{"compound": "spinel ZnGa2O4", "space_group": "Fd-3m", "method": "HSE06", "theoretical energy gap [eV]": 4.34}
{"compound": "Sr₂CdZnO₂S₂", "space_group": "P3m1", "method": "HSE06", "theoretical energy gap [eV]": 3.19}